DFT results

DFT-PBEsol gives neutral antisite In on the Ga sublattice (In$_{Ga}$) (site 2 of 2) in GaIn$_{2}$N$_{3}$ (space group P3m1) (36-atom cell, from the pure elements) an E$_{f}$ of 0.69 eV.

SevenNet-0 (machine-learned potential) predicts that a neutral vacant Sb site (Va$_{Sb}$) (site 6 of 6) in ordered In$_{0.125}$Ga$_{0.5}$Al$_{0.375}$Sb$_{0.75}$As$_{0.25}$ (space group Pm) (32-atom cell, from the pure elements) has an E$_{f}$ of 2.22 eV.